Q: What does BEEF-vdW on rev-vdW-DF2 geometries give for an ordered monolayer of the phosphonic acid C11H26NO3P (R-PO(OH)2 → RPO3H* + ½ H2, R = 11-aminoundecyl) on bare (0001)-oriented cobalt surface (4.76 × 10¹⁴ molecules/cm², 1 per cell) (remark: not checked against measurements)?
A: The average reaction energy per adsorbate (uncoated surface and gas as reference, negative = favourable) is -2.10 eV and the bare-substrate work function is 5.14 eV.

Task: estimate the BEEF-vdW on rev-vdW-DF2 geometries result for an ordered monolayer of the thiol C6H6S (R-SH → RS* + ½ H2, R = phenyl) on bare (111)-oriented aluminum surface (4.84 × 10¹⁴ molecules/cm², 2 per cell) (remark: not checked against measurements; a thicker slab binds a little more weakly).
Answer: average reaction energy per adsorbate (uncoated surface and gas as reference, negative = favourable) -0.95 eV

Task: estimate the optB88-vdW on rev-vdW-DF2 geometries result for an ordered monolayer of the thiol C6H5F9S (R-SH → RS* + ½ H2, R = 1H,1H,2H,2H-perfluorohexyl) on bare (111)-oriented rhodium surface (2.68 × 10¹⁴ molecules/cm², 1 per cell) (remark: not checked against measurements).
Answer: average reaction energy per adsorbate (uncoated surface and gas as reference, negative = favourable) -2.61 eV

Task: estimate the BEEF-vdW on rev-vdW-DF2 geometries result for an ordered monolayer of the alkyne C14H26 (Si-H* + R-C≡CH → Si-CH=CHR*, R = dodecyl) on Si(110) surface whose outermost atoms are each bonded to one terminal H (4.79 × 10¹⁴ molecules/cm², 2 per cell) (remark: not checked against measurements).
Answer: average reaction energy per adsorbate (uncoated surface and gas as reference, negative = favourable) -2.49 eV